First-principles data

| Formula | System | Method | Remark | EB(C 1s) − EB(C 1s, C bonded to 3 H and In in gas-phase InMe3) [eV] |
|---|---|---|---|---|
| dried a-SiO2 with strained, exposed Si atoms and 1.4 free OH groups per nm² | C atom (in C2H6In; bonded to 3 H and In; one of 2 alike) of reacted InMe3 (split into C2H6In (on O) and CH3 (on Si)), adsorbate coverage of 0.69 per nm² | HSE06 ΔSCF on r²SCAN+rVV10 geometries | not checked against measurements; one small patch, and a learned potential made the glass; the surface is metastable, as it has a lower form; other products may be lower | 0.34 |